Simulation summary

According to PBEsol+DMFT, silicon on the aluminum site (site 2 of 4) in Hf3NbAl8 (Cm) (1 out of 24) has a long-time d-shell moment in the paramagnet (maximum over sites) of 0.126 μ_B and a largest instantaneous d-electron local moment of 1.746 μ_B.
At the SevenNet-0 (machine-learned potential) level, YFe2GeP (I4mm) shows a Voigt–Reuss–Hill shear modulus of 43.73 GPa, a Young's modulus (Voigt–Reuss–Hill average) of 116.6 GPa, a stiffness matrix element C11 of 197.7 GPa, a stiffness matrix element C12 of 84.75 GPa, a stiffness matrix element C13 of 89.48 GPa and a stiffness matrix element C33 of 138.9 GPa.
According to AM05, a neutral titanium vacancy (site 2 of 3) in ZrTi6VN4 (Amm2) (24-atom host supercell) has an electronic density of states near the Fermi level (within about 0.4 eV) of 0.607 states/eV per atom.
At the DFT-PBEsol level, Ir8Al7Co (I4/mmm) (pair in the close arrangement) shows an electronic density of states near the Fermi level (within about 0.4 eV) of 0.412 states/eV per atom, a spin polarisation near the Fermi level of -49.64 %, a net spin magnetisation per cell of 4.91 μ_B and a largest atomic spin magnetic moment of 1.786 μ_B.